First-principles data

We ran DFT-HSE06 on Mn2PdGe in P4/mmm and found that its magnetic moment is 2.12 μB/atom.
When InAl5GaP4Sb3 in #8 is calculated with DFT-PBEsol, the bulk modulus is 66 GPa.
We ran DFT-PBEsol on LaRh2GeP in #107 and found that its formation energy is -1.06 eV/atom.
We ran r²SCAN+rVV10 on CoC2N2S2 in #12 (under 0.5 GPa) and found that its magnetic moment is 0.43 μB/atom.
We ran optB88-vdW on half-Heusler ZrRhBi and found that its formation energy is -0.71 eV/atom.
We ran DFT-HSE06 on Zn2SiSeS3 in #1 and found that its formation energy is -0.80 eV/atom.
We ran DFT-HSE06 on K3Ta2BiO9 in P-3m1 (+2.25% biaxial strain in the (0001) plane, other dimensions held) and found that its mean distance to the nearest neighbour is 2.188 Å, its shortest distance from O to its first shell of neighbours is 2.001 Å and its longest distance from O to its first shell of neighbours is 2.113 Å.
When InGaPBi in P3m1 (on the lattice of InGaPSb) is calculated with WC, the lowest optical phonon at the zone centre (negative if imaginary) is 26.19 cm⁻¹.